First-principles data

PBEsol on HSE06 geometries run on cubic magnesia [No. 225], F–B defect pair (F_O–B_Mg), charge +1, spin 1/2, about Cs symmetry, nucleus: Mg with 6 O at 2.04 to 2.11 Å and 1 B at 2.54 Å, 2.54 Å from the atom with the most spin, mean of 2 alike (remark: the isotropic part lacks core polarization) finished: A_iso(²⁵Mg) = -6.38 MHz, b(²⁵Mg) = (A∥ − a)/2 = -0.14 MHz